First-principles data

crystal  system  functional  remark  result
regular C–C bond in the near-interface region of SiO₂-covered 4H-SiC polar surfaces (structural model 4)  1.1 Å into the 4H-SiC from interface 1, the Si face, (0001), of 4H-SiC against SiO2, total charge 0, reaction: C-C + H2S → C-SH + H-C  r2SCAN+rVV10  one path at one site in one model; an end point may not be fully relaxed; not checked against measurements  energy of the reaction-path starting point relative to the neutral site and H₂S at infinite separation 0.98 eV
amorphous In-Zn oxide (In:Zn = 5:1)  O atom (bonded to 1 In and 2 Zn; 3.80 Å from the defect) at an O vacancy holding one H (charge -1; as H on metal; the missing O was bonded to 4 In; nearest metals In at 1.9 Å, In at 2.0 Å, In at 2.3 Å, In at 2.9 Å and Zn at 3.7 Å)  r2SCAN meta-GGA  such values missed their lab check; a learned potential made the glass; it may ionize in a larger cell; metals trap two of the electrons, and in HSE06 such forms are almost never as stable as charge +1; the sign means little, as η is near 1  ¹⁷O C_Q -3.36 MHz; asymmetry parameter η of the electric field gradient tensor 0.96